Calculated properties

Calculations on Ru₅Ni₃ in Im-3m, No. 229 with SevenNet-l3i5 (machine-learned potential) yield a ΔE_f of 0.24 eV/atom.

Calculations on CaPd₂ZrSn₂ in R3m, No. 160 with DFT-PBE yield a ΔE_f of -0.68 eV/atom.